Calculated properties

We ran PBEsol on HSE06 geometries on Hᵢ-Feᵢ in elemental silicon (charge 0, spin 3/2, about Cs symmetry, nucleus: Si with 4 Si at 2.34 to 2.42 Å and 1 Fe at 2.49 Å, 2.49 Å from the atom with the most spin) and found that its ∫(ρ↑ − ρ↓) dV over the atom's Voronoi cell is 0.063 electrons.
We ran r2SCAN on HSE06 geometries on V_Si-Ti_Si in 4H-carborundum (4H polytype, charge -3, spin 1/2, on the hexagonal site of Si and the quasi-cubic site of Si, about C1 symmetry, nucleus: Si with 4 C at 1.83 to 1.91 Å, 1.83 Å from the atom with the most spin, the higher in isotropic coupling's size of 2 such) and found that its ∫(ρ↑ − ρ↓) dV over the atom's Voronoi cell is 0.004 electrons.
We ran DD-PBE0 on HSE06 geometries on V_O-V_O in monoclinic hafnium dioxide (charge -3, spin 1/2, on the O site with 4 Hf at a mean 2.20 Å and the O site with 4 Hf at a mean 2.20 Å, about Ci symmetry, nucleus: Hf with 7 O at 2.06 to 2.26 Å, 3.37 Å from the atom with the most spin, mean of 2 alike) and found that its ∫(ρ↑ − ρ↓) dV over the atom's Voronoi cell is 0.003 electrons.
We ran PBEsol on HSE06 geometries on Oᵢ-Ge_Si in low quartz (silicon(IV) oxide) (charge +2, spin 1, about C1 symmetry, nucleus: Si with 4 O at 1.55 to 1.93 Å, 2.77 Å from the atom with the most spin) and found that its ∫(ρ↑ − ρ↓) dV over the atom's Voronoi cell is 0.023 electrons.